Computed values

At the r2SCAN level, SnGe2O6 (space group P42/mnm) shows an average volume per atom of 10 Å³ per atom.
According to r2SCAN, Pd$_2$OCl$_2$ (space group I4$_1$/amd) has a ρ$_{calc}$ of 4.97 g cm⁻³, an energy relative to the most stable decomposition products of 26 meV per atom and a cohesive energy of 3.34 eV per atom.
At the r2SCAN level, BaPd$_2$P$_2$ (space group I4/mmm) shows an E$_f$ of -0.8 eV per atom.
According to r2SCAN, FeAsSe (space group Pmn2$_1$) has an E$_f$ of -0.2 eV per atom.
At the PBE level, La$_5$Bi$_3$Br (space group P6$_3$/mcm) shows a magnetic moment per atom of 0.0 μB per atom.
According to r2SCAN, Sr2CaAs2 (space group Cmc21) has a calculated band gap E$_g$ of 1.8 eV.
At the a test of r2SCAN's magnetic order (no splitting calculated) level, rutile RhO$_2$ shows a HSE06-calculated average altermagnetic (AM) splitting of opposite-spin bands of 0.000 eV.
According to r2SCAN, TaReO2(PO4)2 (space group P-1) has an average volume per atom of 12 Å³ per atom.
According to r2SCANh, KLiS (space group P4/nmm) has a magnetic moment per atom of 0.0 μB per atom.
At the PBE level, Hf6O9N2 (space group P1) shows an average volume per atom of 13 Å³ per atom.
According to r2SCAN+D4, CHP (space group I4mm) has a calculated smallest direct band-gap energy E$_g$,dir of 2.89 eV.
According to r2SCAN, Li$_3$Sr$_4$As$_3$F$_2$ (space group R3m) has a magnetic moment per atom of 0.0 μB per atom.
According to an optimally tuned hybrid with spin-orbit coupling, Cs$_2$Pb$_2$O$_3$ (space group R$\bar{3}$m) has a calculated band gap E$_g$ of 1.9 eV.
At the r2SCAN level, HgIr$_2$O$_6$ (space group C2/m) shows an average volume per atom of 13 Å³ per atom.
According to HSEsol, BaAl$_2$TeSe$_3$ (space group C2) has a magnetic moment per atom of 0.0 μB per atom.
According to HSE06, SbOF (space group Pca21) has a calculated band gap E$_g$ of 4.6 eV.